Simulation summary

- Mg$_3$SeO$_6$ (R$\bar{3}$), at T = 600 K: r2SCAN phonon thermal conductivity 5.8 W m⁻¹ K⁻¹, isotope-pure lattice thermal conductivity (LTC) 5.9 W m⁻¹ K⁻¹, lattice thermal conductivity including grain-boundary scattering (100 nm grains) 4.7 W m⁻¹ K⁻¹, lattice thermal diffusivity (D$_{lat}$) 1.6 mm²/s, constant-volume volumetric heat capacity ρc_v 3.69 MJ/(m³ K), heat-capacity-weighted anharmonic linewidth (% of frequency) 3.2